DFT results

Q: What does r2SCAN give for trigonal Mg6Al2O9 [P-31m, trigonal]?
A: The calculated E_g (direct) is 5.79 eV.

Task: estimate the HSE06 result for trigonal Rb3YV2O8 [P-3m1, trigonal].
Answer: calculated E_g (direct) 5.10 eV